rVV10 gives a sheet of ZrSnS3Se [Pmn21] (3 layers) a cleavage energy Ecl of 0.37 J/m^2. DFT-LDA gives a sheet of Sn2ZnO3 [Pmmn] (2 layers) a cleavage energy Ecl of 0.27 J/m^2. r²SCAN+D3(BJ)-ATM predicts that a sheet of In2Sb4Se4Te5 [Cm] (2 layers) has a cleavage energy Ecl of 0.26 J/m^2. r²SCAN+rVV10 gives a 2D form of Ge₂SbS₃ [P2₁/m, No. 11] (2 layers) a cleavage energy Ecl of 0.43 J/m^2.